Computed values

Calculations on VMn3Ga2C2 in P3m1 with r2SCAN yield a mean Bader effective charge QB of V of 1.21 e, a mean Bader effective charge QB of Mn of 0.84 e, a mean Bader effective charge QB of Ga of -0.38 e and a mean Bader effective charge QB of C of -1.48 e.